Computed values

Formula & Space group & System & Method & Remark & Result \\
\hline
cobalt disilicide & No. 225 & anti-site disordering, long-range order parameter 0.50, where 1 is ordered and 0 random, begun with parallel moments & r2SCAN on PBEsol geometries & the lattice partly rebuilt itself on relaxing; a cell changed shape, which a film might not allow; not fully relaxed; this functional tends to overestimate metals' moments & mean absolute value of the on-site magnetic moments m$_{i}$ 0.08 μB; largest absolute magnetic moment on any atom 1.88 μB \\
Ni$_{48}$Al$_{12}$O$_{40}$ with an amorphous structure & - & melt-quenched, begun with parallel moments & DFT (PBEsol) & its elements have begun to separate, so it may depend on the cell's size; a learned potential made the glass & average atomic moment magnitude 0.26 μB; maximum absolute atomic magnetic moment 1.06 μB \\
Co$_{50}$W$_{50}$ with an amorphous structure & - & melt-quenched, begun with parallel moments & LDA on PBEsol geometries & a learned potential made the glass & average atomic moment magnitude 0.00 μB; maximum absolute atomic magnetic moment 0.14 μB \\